Simulation summary

Within TASK, hexagonal close-packed Ni(10-11) (5.6 Å thin film) is found to have a DOS near EF (about ±0.2 eV) of 1.533 states/eV per atom, a spin polarization near the Fermi level of -83.43 % and a largest local magnetic moment (spin contribution) of 0.846 μ_B.
Within DFT-HSE06, In6Ga2As4Sb3P in Fmm2 is found to have a theoretical bandgap energy of 0.31 eV.
Within DFT-HSE06, Mo4BiY3N12 in C2 (remark: doubtful: it includes the strain energy of another functional's geometry) is found to have an energy of mixing ΔE_mix (reference states: YMoN3 and BiMoN3, both in space group C2/c) of 15.59 meV atom⁻¹.
Within r2SCAN+rVV10, the (100) surface of YCoSn in Pnma (3.6 Å film) is found to have a conduction band minimum below the vacuum level of 3.43 eV.
Within DFT-r2SCAN, a (10-10) thin film of ZnPtSr (~12 Å thick, indexed on the ordered crystal's axes, outermost Sr replaced by La) is found to have a work function φ of 2.44 eV.
TaSi in P2_13 was studied in DFT-r2SCAN, where its DOS near EF (about ±0.2 eV) equals 0.287 states/eV per atom.
A Te atom occupying a P lattice site (Te_P) (site 4 of 6) in In7P6Sb in P1 (1 in every 12 substituted) was studied in DFT-r2SCAN, where its lattice constant a equals 4.305 Å, its cell length b equals 7.406 Å, its lattice constant c equals 12.87 Å, its avg. dopant–NN distance (4 neighbors) equals 2.892 Å and its atomic volume change ΔΩ/Ω0 equals 3.622 %.
Within DFT-r2SCAN, Fe8NbMg3 in Cm is found to have a DOS near EF (about ±0.4 eV) of 0.704 states/eV per atom, a spin polarization near the Fermi level of -37.20 % and a largest local magnetic moment (spin contribution) of 2.634 μ_B.
Neutral Zn on the Ge site (Zn_Ge) in ZnAg2GeTe4 in I-42m (calculated in a cell of 32 atoms) was studied in HSE03, where its DOS near EF (about ±0.4 eV) equals 0.261 states/eV per atom.
The (10-10) surface of Ir2Rh in P-3m1 (9.3 Å film) was studied in DFT-r2SCAN, where its γ_surf equals 2.92 J/m^2.
Within r2SCAN+D3(BJ), SnTeS4 in C2/m is found to have a hole conductivity effective mass (directional harmonic mean) of 0.630 m_e.
ordered Ga0.6Al0.4As in C2/m was studied in DFT-HSE06, where its DOS near EF (about ±0.4 eV) equals 0.381 states/eV per atom.
An Os atom occupying a Ru lattice site (Os_Ru) in AgRuSc4 in P4/mmm (1 in every 4 substituted) was studied in DFT (LDA), where its DOS near EF (about ±0.4 eV) equals 1.250 states/eV per atom.
Within SevenNet-l3i5 (machine-learned potential), Pd10Au2SbAs in I4/mmm is found to have a transverse wave speed cT in a polycrystalline solid of 1.705 km s⁻¹ and an elastic Debye temperature θD of 222.5 K.
K2NaGaH6 in Fm-3m was studied in DFT-r2SCAN (remark: doubtful: the cell and its end members may not have kept one structure), where its energy of mixing ΔE_mix (reference states: K3GaH6 and Na3GaH6, both in space group Fm-3m) equals -74.63 meV atom⁻¹.
Al8Mn4ScHf in P4/mmm was studied in DFT-PBEsol, where its net magnetization equals 0.52 μB/atom.
The (100) surface of Y2ZrP3 in I4/mmm (3.9 Å film) was studied in DFT-r2SCAN, where its average nearest-neighbor distance ⟨dNN⟩ equals 2.603 Å, its distance between the top and bottom atomic planes of the slab equals 2.778 Å and its minimum nearest-neighbour distance equals 2.503 Å.
A Ge atom occupying a Sn lattice site (Ge_Sn) in SnGa3Pt4Sr2 in P-4m2 (1 in every 4 substituted) was studied in DFT-r2SCAN, where its DOS near EF (about ±0.4 eV) equals 0.459 states/eV per atom.
Ga substituting for Al in Sr6Zn5Al in P2/m (1 in 4) was studied in DFT-PBEsol, where its DOS near EF (about ±0.4 eV) equals 0.673 states/eV per atom.
A S atom occupying a Se lattice site (S_Se) (site 2 of 4) in GaPSe4 in P-1 (1 in every 24 substituted) was studied in HSE06+D3(BJ), where its energy of substitution equals -0.40 eV.
An Au atom occupying a Rh lattice site (Au_Rh) in CoRh3 in P6_3/mmc (1 in every 18 substituted) was studied in DFT-r2SCAN, where its lattice constant a equals 5.361 Å, its lattice constant c equals 4.310 Å, its avg. dopant–NN distance (12 neighbors) equals 2.702 Å and its atomic volume change ΔΩ/Ω0 equals 1.212 %.
Within DFT-HSE06, a neutral vacant Li site (Va_Li) in ThLi2Cs2Se4 in C2/m (27-atom supercell, elemental reference states) (remark: doubtful: it includes the strain energy of another functional's geometry) is found to have a ΔEf of 3.67 eV.
NbNi3 in Pmmn was studied in DFT-HSE06, where its DOS near EF (about ±0.2 eV) equals 0.416 states/eV per atom.
Within DFT-r2SCAN, Ga3AlPt4Mg2 in Fmm2 is found to have a ρ_calc of 10.61 g/cm^3, an average nearest-neighbor distance ⟨dNN⟩ of 2.583 Å, a cell length b of 8.578 Å, a mean nearest-neighbour (NN) distance of gallium for a coordination number of 4 of 2.586 Å and a mean nearest-neighbour (NN) distance of aluminum for a coordination number of 4 of 2.575 Å.
Within rVV10, a neutral vacant Se site (Va_Se) (site 4 of 7) in Pt3Sn2S3Se7 in P3m1 (45-atom supercell, elemental reference states) is found to have a ΔEf of 1.85 eV.
Within TM, a 2D sheet of Mn2TiS6 in C2/m (N = 2 layers) is found to have a net magnetization of 0.66 μB/atom.
A vanadium atom occupying an Al lattice site in Al2NiO4 in I4_1/amd (1 in every 8 substituted) was studied in DFT-PBEsol (remark: doubtful), where its lattice constant a equals 5.719 Å, its lattice constant c equals 8.106 Å, its avg. dopant–NN distance (6 neighbors) equals 1.946 Å and its atomic volume change ΔΩ/Ω0 equals 0.923 %.
Within DFT (LDA), AlGaBAs3(010) in Cm (9.4 Å thin film) is found to have a theoretical minimum direct band gap of 0.917 eV.
chalcopyrite SnZnAs2 was studied in HSE12s, where its theoretical largest eigenvalue gap in the neighborhood of the Fermi level equals 0.785 eV and its theoretical energy gap between occupied and unoccupied states equals 0.785 eV. Experiment gives it a band gap of 0.73 eV (chalcopyrite, 300 K).
MnOF2 in P2_1/c was studied in DFT-PBEsol, where its DOS near EF (about ±0.4 eV) equals 0.335 states/eV per atom, its spin polarization near the Fermi level equals 99.96 % and its largest local magnetic moment (spin contribution) equals 3.553 μ_B.
epsilon-Ni3N was studied in DFT-PBEsol, where its DOS near EF (about ±0.4 eV) equals 0.703 states/eV per atom.
Co3ZrSc2 in P4/mmm was studied in DFT-r2SCAN, where its lattice constant a equals 3.170 Å and its lattice constant c equals 9.489 Å.